When orthorhombic Co₂Ge(010) in #62 (3.8 Å film) is calculated with PET-OMat-S (machine-learned potential), the surface energy is 1.53 J/m2.
We ran AM05 on tetragonal Fe₂KAs₂(101) in #139 (7.1 Å film) (remark: doubtful: it includes the strain energy of another functional's geometry) and found that its surface energy is 1.03 J/m2.